DFT results

| Crystal | Symmetry | System | observed | Functional | Result |
|---|---|---|---|---|---|
| Cr3FeNiSiC | F-43m | - | - | r2SCAN | density 6.77 g/cm³; energy above competing phases 35 meV/atom; cohesive energy 4.73 eV/atom; states at Fermi level 0.65 per eV per atom |
| MgCu₂Y₂S₅ | C2/m, monoclinic | - | - | r²SCAN+rVV10 | density 4.45 g/cm³; energy above competing phases 23 meV/atom; cohesive energy 5.03 eV/atom |
| NiZnLa₂S₅ | P4/ncc, tetragonal | - | - | r²SCAN+rVV10 | density 4.45 g/cm³; energy above competing phases 200 meV/atom; cohesive energy 4.92 eV/atom |
| ScCrTaO7 | P21/c | - | - | r²SCAN+rVV10 | density 4.78 g/cm³; energy above competing phases 16 meV/atom; cohesive energy 6.41 eV/atom |
| YScO2(O2) | P-1 | no spin | - | r2SCAN | density 4.70 g/cm³; cohesive energy 6.42 eV/atom |
| Bi₂VLu | I4mm, tetragonal | - | - | r²SCAN+rVV10 | density 10.26 g/cm³; energy above competing phases 30 meV/atom; cohesive energy 4.11 eV/atom; states at Fermi level 0.26 per eV per atom |
| ZrSc₃N₄ | P2/c, monoclinic | - | - | r2SCAN | density 5.08 g/cm³; cohesive energy 6.78 eV/atom; states at Fermi level 0.16 per eV per atom |
| Au₃RhSb₂ | P2₁/m, monoclinic | - | - | r²SCAN+rVV10 | density 13.08 g/cm³; cohesive energy 4.02 eV/atom; states at Fermi level 0.282 per eV per atom |
| CoMn₃Ge₄ | R3, rhombohedral | - | - | r2SCAN | density 7.90 g/cm³; energy above competing phases 131 meV/atom; cohesive energy 3.78 eV/atom; states at Fermi level 0.43 per eV per atom |
| skutterudite rhodium triarsenide | - | - | density = 7.21 g/cm³ (skutterudite, 298 K, X-ray density) | r2SCAN | density 7.09 g/cm³; energy above competing phases -68 meV/atom; cohesive energy 4.01 eV/atom; states at Fermi level 0.01 per eV per atom |
| WN2 | P-6m2 | - | WN2 (hexagonal): density = 7700 kg/m³ | r2SCAN | density 12.28 g/cm³; energy above competing phases 110 meV/atom |
| SnCoNiO₅ | P1̄, triclinic | - | - | r²SCAN+U+rVV10 | density 6.62 g/cm³; energy above competing phases 94 meV/atom |
| Pd₆RhCoY₈Sb₈ | F4̄3m, cubic | - | - | r²SCAN+rVV10 | density 7.42 g/cm³; energy above competing phases 43 meV/atom; cohesive energy 5.09 eV/atom; states at Fermi level 0.26 per eV per atom |
| Mo₃Te₅ | P1̄, triclinic | - | - | r²SCAN+rVV10 | density 7.50 g/cm³; energy above competing phases 32 meV/atom; cohesive energy 4.08 eV/atom; states at Fermi level 0.18 per eV per atom |
| NiAsO3 | R-3 | - | - | r²SCAN+U | density 5.82 g/cm³; energy above competing phases 271 meV/atom |
| MnGe₂ | Pmmm, orthorhombic | - | - | r2SCAN | density 6.72 g/cm³; cohesive energy 3.65 eV/atom; states at Fermi level 0.232 per eV per atom |